DFT results

Compound	Space group	Case	Theory	Result
monoclinic Tl3AlNi6Y2	C2/m	-	PET-OMat-S (machine-learned potential)	formation energy -0.2 eV atom⁻¹
cubic AuLa2Ge (110)	Fm-3m	7.9-Å-thick slab	r²SCAN	D(E) averaged from about 0.2 eV below to about 0.2 eV above EF 0.895 states/eV per atom
hexagonal SnAlTi4C2 (11-20)	P-6m2	7.7-Å-thick slab	HSE	WF 3.4 eV
trigonal Nb2Ta2CN3 (11-20)	P-3m1	7.7-Å-thick slab	HSE	theoretical band-gap energy 0.0 eV
InPtRhSc	-	(100)-cut slab, approximately 11 Å thick, with Cd on the outermost In sites	GGA-PBEsol	D(E) averaged from about 0.2 eV below to about 0.2 eV above EF 0.531 states/eV per atom
Ti2PSe2	R-3m	sheet, 3 layers	r2SCAN+rVV10	theoretical band-gap energy 0.0 eV
Co2Zr3Si4	C2/m	Hf substituting for Zr (13-fold site), 1 in 9	optB88-vdW	D(E) averaged from about 0.4 eV below to about 0.4 eV above EF 0.603 states/eV per atom
SrCaI4	P2/m	-	vdW-DF3-opt1	theoretical largest gap near EF 3.285 eV; theoretical gap between the highest occupied and lowest unoccupied levels 3.285 eV